r²SCAN predicts that MoSi$_{2}$ [P6$_{2}$22] (C40 structure, in tension along [2-1-10], other stresses relaxed) (remark: treated as a metal, though r2SCAN gives it a small gap) has a strain energy (at 15% tensile strain) of 243.9 meV/atom, a strain energy (at 17.5% tensile strain) of 306.9 meV/atom, a strain energy (at 20% tensile strain) of 369.6 meV/atom and a strain energy (at 22.5% tensile strain) of 429.9 meV/atom. r²SCAN gives NbN [Fm-3m] (in uniaxial strain normal to (110), lateral lattice held) (remark: in r2SCAN the structure is unstable, or nearly so, even before it's strained) a strain energy (at 18% tensile strain) of 313.1 meV/atom, a strain energy (at 21% tensile strain) of 393.9 meV/atom, a strain energy (at 24% tensile strain) of 480.6 meV/atom, a strain energy (at 27% tensile strain) of 572.7 meV/atom, a strain energy (at 30% tensile strain) of 669.0 meV/atom and a strain energy (at 33% tensile strain) of 767.7 meV/atom. r²SCAN predicts that CaO [Fm-3m] (in tension along [111], other stresses relaxed) (remark: past the first instability in r2SCAN) has a strain energy (at 35% tensile strain) of 937.6 meV/atom, a strain energy (at 37.5% tensile strain) of 1055.1 meV/atom, a strain energy (at 40% tensile strain) of 1175.4 meV/atom, a strain energy (at 42.5% tensile strain) of 1298.0 meV/atom, a strain energy (at 45% tensile strain) of 1422.2 meV/atom and a strain energy (at 47.5% tensile strain) of 1547.3 meV/atom. PBEsol predicts that Co [P6$_{3}$/mmc] (in tension along [0001], other stresses relaxed) (remark: past the first instability in PBEsol) has a strain energy (at 12.5% tensile strain) of 154.2 meV/atom, a strain energy (at 15% tensile strain) of 209.1 meV/atom, a strain energy (at 17.5% tensile strain) of 267.6 meV/atom, a strain energy (at 20% tensile strain) of 328.4 meV/atom, a strain energy (at 22.5% tensile strain) of 390.4 meV/atom and a strain energy (at 25% tensile strain) of 452.7 meV/atom. r²SCAN gives PtAl2 [Fm-3m] (fluorite-type structure, in tension along [221], other stresses relaxed) (remark: past the first instability in r2SCAN) a strain energy (at 12.5% tensile strain) of 94.7 meV/atom, a strain energy (at 15% tensile strain) of 129.2 meV/atom, a strain energy (at 17.5% tensile strain) of 166.8 meV/atom, a strain energy (at 18.8% tensile strain) of 186.0 meV/atom, a strain energy (at 20% tensile strain) of 205.2 meV/atom and a strain energy (at 22.5% tensile strain) of 244.9 meV/atom. r²SCAN predicts that ordered Te-for-N substitution (1 per 8 N sites) in AlN [P6$_{3}$mc] (wurtzite structure, neutral Al8N7Te cell of symmetry P3m1, in tension along [0001], other stresses relaxed) (remark: the structure may change to another form before the highest stress) has a strain energy (at 19.6% tensile strain) of 210.3 meV/atom, a strain energy (at 20% tensile strain) of 217.9 meV/atom, a strain energy (at 20.6% tensile strain) of 228.9 meV/atom, a strain energy (at 21.2% tensile strain) of 239.9 meV/atom and a strain energy (at 22.5% tensile strain) of 260.6 meV/atom. r²SCAN gives ordered Rh-for-Mo substitution (1 per 16 Mo sites) in Mo [Im-3m] (neutral Mo15Rh cell of symmetry Pm-3m, in tension along [100], other stresses relaxed) a strain energy (at 1% tensile strain) of 1.7 meV/atom, a strain energy (at 2.5% tensile strain) of 10.3 meV/atom, a strain energy (at 5% tensile strain) of 39.0 meV/atom, a strain energy (at 7.5% tensile strain) of 81.7 meV/atom, a strain energy (at 10% tensile strain) of 133.8 meV/atom and a strain energy (at 11.2% tensile strain) of 162.0 meV/atom. r²SCAN predicts that NiSi2 [Fm-3m] (fluorite-type structure, in tension along [100], other stresses relaxed) (remark: past the first instability in r2SCAN) has a strain energy (at 70% tensile strain) of 1063.6 meV/atom.